Computed values

Q: What does transition-state theory on HSE06-D3(BJ)//r2SCAN+rVV10 with a CCSD(T) cluster correction give for the etch step (*O)3Si(OH) + H2O(g) → (*O)2Si(OH)2 + *OH (H2O breaking the Si-O back bond, with a neighbouring group of the surface as the proton's relay) on α-cristobalite SiO<sub>2</sub>(101) with 4.9 NH<sub>2</sub> per nm² (1.63 nm² cell) (remark: r2SCAN+rVV10 missed its lab check on barriers; a higher saddle may lie on the way; the surface is metastable, as it has a lower form)?
A: The log10 of the reaction rate per free site in s⁻¹ from the gas phase at 1 Torr and 25 °C is -22.2, the log10 of the reaction rate per free site in s⁻¹ from the gas phase at 1 Torr and 250 °C is -11.9, the log10 of the reaction rate per free site in s⁻¹ from the gas phase at 1 Torr and 600 °C is -6.3, the log10 of the forward rate constant (s⁻¹) at 25 °C, starting from the adsorbed reactant is -18.6, the log10 of the forward rate constant (s⁻¹) at 250 °C, starting from the adsorbed reactant is -5.1 and the log10 of the forward rate constant (s⁻¹) at 600 °C, starting from the adsorbed reactant is 2.0.

Task: estimate the r2SCAN result for an In atom (with a share of the trapped electrons; neighbours O at 2.14, 2.15, 2.24, 2.37 and 2.50 Å; nearest metal In at 2.77 Å; 2.98 Å from the defect) at interstitial H (charge -1; as a hydroxyl; nearest metals Ga at 2.4 Å, In at 2.7 Å, In at 2.8 Å, Ga at 2.8 Å and In at 3.0 Å) in amorphous In-Ga mixed oxide with a molar In-to-Ga ratio of 2:1 (remark: a learned potential made the glass; it may ionize in a larger cell; metals trap two of the electrons, and in HSE06 such forms are almost never as stable as charge +1).
Answer: increase in s-electron count within the atomic sphere relative to the same atom without the defect 0.09

Task: estimate the PW6B95-D3(BJ)//ωB97X-D3(BJ) result for the reactant complex of the gas-phase protolysis MoCp2Cl2 + N2H4 → Mo(NH2NH)CpCl2 + CpH (singlet) (remark: not checked against measurements).
Answer: enthalpy change from the free reactants at 298 K -34.1 kJ mol⁻¹

Q: What does r2SCAN give for an aluminum–vacancy defect pair (Al<sub>Y</sub>–V<sub>O</sub>) in C-type yttrium oxide (in its lowest form at each charge) (remark: not checked against measurements)?
A: The relaxation volume of the defect with charge 0 is -8.2 Å³, the biaxial strain coefficient of the defect formation energy ((001) plane, tensile positive), lowest value over all orientations, charge state 0 is 38 meV/%, the maximum dE_f/dε over defect orientations for biaxial tensile strain in the (001) plane, charge state 0 is 95 meV/%, the rate of change of the formation energy with uniaxial-stress tensile strain along [110], q = 0, lowest value over orientations is 10 meV/% and the rate of change of the formation energy with uniaxial-stress tensile strain along [110], q = 0, highest value over orientations is 57 meV/%.

Task: estimate the HISS result for Al on Ga's site next to interstitial H in wurtzite GaN [P63mc] (net spin 1 μB at charge 0 and 0 μB at charge -1) (remark: one charge is never the lowest (negative U); the pair isn't bound at some charges; such values missed their lab check).
Answer: emission bandwidth at 0 K for hole capture by a center of charge -1 0.51 eV

Task: estimate the r2SCAN ΔSCF on r2SCAN+rVV10 geometries result for an F atom (bonded to Ge of the surface; 0.7 Å above the adsorbate-free surface's top heavy atom) of reacted ClF3 (split into ClF (on H) and 2 × F (on Ge)) on H-covered Ge(100)-p(2×1) with all dimers doubly occupied (one H per dimer Ge) (coverage 0.78 per nm²) (remark: other products may be lower).
Answer: E<sub>B</sub>(F 1s) (adsorbate-free surface E<sub>vac</sub> = 0, calibrated to one experimental line) 689.10 eV

Q: What does HISS give for H interstitial (H_i) near the interface, o-Hf<sub>0.5</sub>Zr<sub>0.5</sub>O<sub>2</sub>(100) on a-Al<sub>2</sub>O<sub>3</sub> (0.2 Å into the orthorhombic Hf0.5Zr0.5O2 from interface 2, bonded to 1 O at charge +1, bonded to 1 Al at charge -1, Fermi level at the VBM of orthorhombic Hf0.5Zr0.5O2, against H2 molecules) (remark: one site in one model; not checked against measurements)?
A: The formation energy (q = +1) is -3.59 eV.

Q: What does HSE06 on r2SCAN+rVV10 geometries give for rocksalt CaO with 1 Ca replaced by Be in a supercell of 16 formula units (stress-free, space group R3m) (remark: not checked against measurements)?
A: The calculated E<sub>gap</sub> is 5.46 eV.

Task: estimate the ωB97X-D3(BJ) result for the gas-phase reaction SiF<sub>4</sub> + CH<sub>3</sub>CH<sub>2</sub>OH → SiF<sub>3</sub>OCH<sub>2</sub>CH<sub>3</sub> + HF.
Answer: entropy of the singlet transition state relative to the separated reactants at 298 K and 1 bar -159.1 J/(mol K) and ZPE contribution to ΔH‡ relative to the separated reactants on the singlet surface -3.1 kJ mol⁻¹

Task: estimate the DD-r2SCAN result for interstitial H in ZnTe [F-43m] (net spin 1 μB at charge 0 and 0 μB at charge -1) (remark: one charge is never the lowest (negative U); one vibration describes it poorly; from an extrapolated curve; such barriers missed their lab check, and real ones can be far lower).
Answer: Marcus barrier for electron capture in charge state 0 0.02 eV, classical hole capture barrier at charge -1 from the configuration coordinate diagram 0.07 eV and Marcus hole-capture barrier, q = -1 0.07 eV

Q: What does r2SCAN molecular dynamics give for the recoil ejection of F from the surface of clean Mo(110) + 3.6 F/nm² (kick along the outward normal to the F atom, which has 3 F-Mo bonds to the surface and is outermost, 0.84 nm² cell at 0 K, one trajectory after a recoil of 5.69 eV) (remark: the fragment may still share charge with the slab where its flight was stopped)?
A: The instantaneous E<sub>k</sub> of F in the surface-normal direction at 7.26 fs is 4.87 eV, the instantaneous E<sub>k</sub> of F in the surface-normal direction at 15.44 fs is 3.54 eV, the instantaneous E<sub>k</sub> of F in the surface-normal direction at 23.42 fs is 2.59 eV, the instantaneous E<sub>k</sub> of F in the surface-normal direction at 34.85 fs is 1.74 eV, the instantaneous E<sub>k</sub> of F in the surface-normal direction at 48.52 fs is 1.31 eV and the instantaneous E<sub>k</sub> of F in the surface-normal direction at 61.16 fs is 1.13 eV.

Task: estimate the r2SCAN+rVV10 result for layered hexagonal phase of ZnO with a beryllium cation fraction of 8.33%, constrained to stay flat (clamped to the wurtzite phase's (0001) plane at +2% biaxial strain, one quasi-random Zn44Be4O48 cell) (remark: not checked against measurements).
Answer: total energy difference with respect to the wurtzite-phase film 162.5 meV per formula unit